Calculated properties

Within DFT-r2SCAN, Al3Hf3Ti2 (space group R-3m, no. 166) is found to have a net moment of 0.00 μB/atom.

Within DFT-r2SCAN, LiVO3 (lithium metavanadate) (space group R-3, no. 148) is found to have a net moment of 0.00 μB/atom.

Within DFT-r2SCAN, TiSnO4 (space group Cmmm) is found to have a net moment of 0.00 μB/atom.

F2Hg4O3 (space group C2/c, no. 15) was studied in DFT-r2SCAN, where its net moment equals 0.00 μB/atom.

GaGeMo (space group P3212, no. 153) was studied in DFT-r2SCAN, where its net moment equals 0.00 μB/atom.

BaGaPtSn2 (space group I4mm, no. 107) was studied in DFT-r2SCAN, where its net moment equals 0.00 μB/atom.

MgHg12 (space group Im-3) was studied in DFT-PBEsol, where its net moment equals 0.00 μB/atom.

Ag2F7Hf (space group C2/c, no. 15) was studied in DFT-r2SCAN (remark: the magnetic order is undecided), where its net moment equals 0.10 μB/atom.

Within DFT-r2SCAN, Th5C (space group R-3m) is found to have a net moment of 0.00 μB/atom.

CsHgTl4 (space group Pmma, no. 51) was studied in DFT-r2SCAN, where its net moment equals 0.00 μB/atom.

ILaSe (space group R-3m, no. 166) was studied in DFT-r2SCAN, where its net moment equals 0.00 μB/atom.

Within DFT-r2SCAN, FeNi4 (space group I4/m) is found to have a net moment of 1.16 μB/atom. Experimentally, Ni0.8Fe0.2 (alloy, Fm-3m) has a saturation moment per atom of 1 μB.

O3SnZr (space group R-3, no. 148) was studied in r²SCAN+U+rVV10, where its net moment equals 0.00 μB/atom.

Within r²SCANh, SrZrSe3 (strontium zirconium selenide) (space group Pnma, no. 62) is found to have a net moment of 0.00 μB/atom.

Within r²SCAN0, Ba4O6Zr (space group R-3c, no. 167) is found to have a net moment of 0.00 μB/atom.

BaCoO6Te (space group P312, no. 149) was studied in r²SCAN+U+rVV10, where its net moment equals 0.00 μB/atom.

HgIn2Se3 (space group C2/m, no. 12) was studied in r²SCAN+rVV10, where its net moment equals 0.00 μB/atom.

Within r²SCAN+rVV10, Y4BSe3 (space group R-3m) (remark: the magnetic order is undecided) is found to have a net moment of 0.06 μB/atom.

BeO (space group Fm-3m) was studied in DFT-r2SCAN, where its net moment equals 0.00 μB/atom.

Within r²SCAN+rVV10, CrB-type ZrAl (space group Cmcm) is found to have a net moment of 0.00 μB/atom.

PrNiZn (space group P-62m) was studied in DFT-r2SCAN (remark: 4f moments left out), where its net moment equals 0.00 μB/atom.

Within HSEsol, ordered AgGaTe1.5Se0.5 (space group C2, no. 5) is found to have a net moment of 0.00 μB/atom.

YSc2Rh (space group Pnma) was studied in DFT-r2SCAN, where its net moment equals 0.14 μB/atom.

Within r²SCAN+rVV10, antiperovskite Ba3OSn (space group Pm-3m, no. 221) is found to have a net moment of 0.00 μB/atom.

titanium dioxide(H) was studied in r²SCAN+U, where its net moment equals 0.00 μB/atom.

Within r²SCAN+U, MnO4Rh2 (space group Fd-3m, no. 227) is found to have a net moment of 0.00 μB/atom.

Within DFT-r2SCAN, O9SrTa7 (space group P4/mmm, no. 123) is found to have a net moment of 0.00 μB/atom.

IrNiScSi3 (space group I4/mmm, no. 139) was studied in DFT-r2SCAN, where its net moment equals 0.00 μB/atom.

Within DFT-r2SCAN, SbSc3Te2 (space group R-3m, no. 166) is found to have a net moment of 0.00 μB/atom.

Within DFT-r2SCAN, ZrInSn (space group Cmcm) is found to have a net moment of 0.00 μB/atom.

Within DFT-r2SCAN, AlK3O3 (space group C2/m, no. 12) is found to have a net moment of 0.00 μB/atom.

Li2SnS3 (space group Cc) was studied in DFT-r2SCAN, where its net moment equals 0.00 μB/atom.